crystal	system	method	TS bond length of the H–S bond that is cleaved [angstrom]	lower bound on the size of the imaginary frequency along the reaction coordinate at the TS [1/cm]
clean Cu(111)	reaction EtSH → SEt* + H* (dissociative adsorption), 0.88 nm² supercell	r²SCAN+rVV10	1.67	910